First-principles data

formula & symmetry & experiment & theory & result \\
\hline
K$_{2}$Cu$_{2}$NpSe$_{4}$ & C2/m & - & r2SCAN+rVV10 & electrons per atom (filled shells, K 3p) 6.0; band centre from the valence band top (filled shells, K 3p) -14.42 eV; electrons per atom (filled shells, Cu 3d) 9.7; band centre from the valence band top (filled shells, Cu 3d) -2.15 eV; electrons per atom (filled shells, Np 6d) 2.4; electrons per atom (filled shells, Np 5f) 4.0 \\
Na2Bi2PaSe6 & C2/m & - & r2SCAN+rVV10 & other spins edge below the valence band top 1.38 eV; other spins edge above the conduction band bottom 0.02 eV \\
SrB$_{5}$O$_{7}$F$_{3}$ & Cmc2$_{1}$ & - & DFT (r2SCAN) & energy above hull 0.0 meV/atom; cohesive energy 6.41 eV/atom; density 2.94 g/cm³ \\
Sr$_{2}$MgSb$_{2}$ & Cmc2$_{1}$ & - & r2SCAN+rVV10 & calculated band gap 1.17 eV \\
Ca2ZnP2 & P63/mmc & - & DFT (r2SCAN) & electrons per atom (filled shells, Zn 3d) 10; band centre from the valence band top (filled shells, Zn 3d) -7.94 eV; electrons per atom (filled shells, P 3p) 4.9; band centre from the valence band top (filled shells, P 3p) -1.91 eV \\
FrOsCl$_{6}$ & C2/c & - & r2SCAN+rVV10 & calculated band gap 1.23 eV \\
SrLaCuS$_{3}$ & Pnma & - & DFT (r2SCAN) & mean Bader basin volume (Sr) 18.4 Å³; mean Bader basin volume (La) 20.7 Å³; mean Bader basin volume (Cu) 13.6 Å³; mean Bader basin volume (S) 27.3 Å³ \\
YNi(SO$_{4}$)(OH)$_{3}$ & Pnma & - & r2SCAN+U & energy above hull 0.0 meV/atom; density 3.76 g/cm³ \\
Mg5InGa & C2/c & - & DFT (r2SCAN) & field gradient Vzz (In) 14.6 ×10²¹ V/m²; field gradient's asymmetry (In) 0.33; quadrupole coupling size (In) 272 MHz; highest NQR line (In) 44.9 MHz; field gradient Vzz (Ga) 8.32 ×10²¹ V/m²; field gradient's asymmetry (Ga) 0.25 \\
Y5AuIn4 & P4/mmm & - & DFT (r2SCAN) & net moment 0.01 μB per atom \\
NiFe$_{2}$Se$_{4}$ & C2/m & ordered moment 1.9 μB (Cr3S4 type, powder, for Fe, 4.2 K, Fe in 2(c) sites, neutron diffraction) & DFT (r2SCAN) & site moments (Ni) -0.88 μB; site moments (Fe) 2.78 μB \\
Sc$_{4}$BiAsSe$_{2}$ & P2/m & - & DFT (r2SCAN) & states at the Fermi level per eV per atom of its element (Sc 3d) 0.81; states at the Fermi level per eV per atom of its element (Bi 6s) 0.003; states at the Fermi level per eV per atom of its element (Bi 6p) 0.12; states at the Fermi level per eV per atom of its element (As 4s) 0.004; states at the Fermi level per eV per atom of its element (As 4p) 0.062; states at the Fermi level per eV per atom of its element (Se 4p) 0.060 \\
ZrVSe$_{4}$ & C2/m & - & r2SCAN+rVV10 & quadrupole coupling size (V) 3.28 MHz; highest NQR line (V) 0.681 MHz \\
Zr$_{2}$GaAl$_{2}$ & Fdd2 & - & DFT (r2SCAN) & interband ε2 (3 eV) 16; interband ε2 (5 eV) 12 \\
La$_{6}$ScAg$_{5}$ & Cmmm & - & DFT (r2SCAN) & elastic constant (C11) 72.1 GPa; elastic constant (C12) 33.3 GPa; elastic constant (C13) 46.1 GPa; elastic constant (C22) 73.4 GPa; elastic constant (C23) 37.3 GPa; elastic constant (C33) 64.9 GPa \\
NiSeO$_{4}$ & Cmcm & - & r2SCAN+U shifted to the HSE06 gap & onset of direct absorption at 1 per μm 5.11 eV; calculated onset above band gap 0.66 eV; onset of direct absorption at 10 per μm 5.45 eV; direct absorption at 589 nm 0.00 per μm; efficiency of an ideal solar cell 0.5 μm thick by direct absorption 0.0 % \\
SrLaZn$_{4}$ & Pmmm & - & DFT (r2SCAN) & states at the Fermi level per eV per atom of its element (Sr 4d) 0.98; states at the Fermi level per eV per atom of its element (La 5d) 1.83; states at the Fermi level per eV per atom of its element (La 4f) 0.17; states at the Fermi level per eV per atom of its element (Zn 3d) 0.009 \\
Sc$_{2}$BiN & P4/nmm & - & DFT (r2SCAN) & resistivity times mean free path along worst axis 108 ×10⁻¹⁶ Ω m² \\
Na$_{2}$CuAlF$_{7}$ & Imma & - & hybrid DFT (HSE06) & calculated least direct gap 4.40 eV \\
Cr$_{3}$GaN & P$\bar{4}$m2 & - & DFT (r2SCAN) & field gradient Vzz (Ga) 0.70 ×10²¹ V/m²; field gradient's asymmetry (Ga) 0.00; quadrupole coupling size (Ga) 2.90 MHz; highest NQR line (Ga) 1.45 MHz; field gradient Vzz (N) -0.61 ×10²¹ V/m²; field gradient's asymmetry (N) 0.00 \\
La$_{2}$In$_{8}$Ga & P4/mmm & - & DFT (r2SCAN) & electrons per atom (filled shells, La 5d) 2.4; band centre from the Fermi level (filled shells, La 5d) -2.31 eV; electrons per atom (filled shells, La 4f) 0.2; band centre from the Fermi level (filled shells, La 4f) -1.15 eV; electrons per atom (filled shells, In 5s) 1.2; band centre from the Fermi level (filled shells, In 5s) -5.11 eV \\
Cu2ZnSiS4 & Pc & - & DFT (r2SCAN) & band centre from the valence band top (filled shells, S 3p) -4.23 eV \\
CaPtAuIn$_{2}$ & P4/nmm & - & DFT (r2SCAN) & field gradient Vzz (Ca) 1.97 ×10²¹ V/m²; field gradient's asymmetry (Ca) 0.00; quadrupole coupling size (Ca) 1.94 MHz; highest NQR line (Ca) 0.415 MHz \\
Ba2CaAg2S4 & C2/m & - & r2SCAN+rVV10 & calculated band gap 1.85 eV \\